First-principles data

[HSE06 hybrid DFT] zincblende gallium(III) phosphide (F-43m), Zn_{Ga}–Hᵢ complex, in its lowest form at each charge (remark: the pair may not be bound; it may have changed its form; not checked against measurements): ε(0/-2) − E_VBM at -2% (001) biaxial strain, lowest-energy orientation = 1.864 eV
[HSE06 hybrid DFT] zincblende gallium(III) arsenide, Se_{As}–V_{Ga} complex, in its lowest form at each charge (remark: it may have changed its form): ε(-1/-2) − E_VBM at -2% (001) biaxial strain, lowest-energy orientation = 0.479 eV